DFT results

crystal & symmetry & theory & result \\
\hline
Ni2AgCuAl6 & P3m1 & DFT-PBEsol & single-crystal elastic constant C33 262.9 GPa; single-crystal elastic constant C44 79.03 GPa; Poisson's ratio ν_H in the Hill approximation 0.246; isotropic aggregate V_P 6.642 km/s; polycrystalline transverse sound velocity 3.854 km/s; θ_D^el 520.3 K \\
Hf3TiZr4O4 & No. 156 & DFT-PBEsol & single-crystal elastic constant C33 311.7 GPa; single-crystal elastic constant C44 100.9 GPa; maximum zone-centre vibrational frequency of the computational cell 424.9 cm⁻¹; mixing energy relative to HfZrO and TiZrO in the P3m1 structure 6.252 meV/atom; Poisson's ratio ν_H in the Hill approximation 0.271; isotropic aggregate V_P 5.770 km/s \\
SrIrCoO6 & No. 149 & DFT-PBEsol & single-crystal elastic constant C33 105.5 GPa; single-crystal elastic constant C44 36.39 GPa; Poisson's ratio ν_H in the Hill approximation 0.324; isotropic aggregate V_P 5.066 km/s; polycrystalline transverse sound velocity 2.585 km/s; θ_D^el 368.5 K \\
HgZnSn2Sb4 & No. 82 & WC & single-crystal elastic constant C33 65.21 GPa; single-crystal elastic constant C44 26.53 GPa; Poisson's ratio ν_H in the Hill approximation 0.314 \\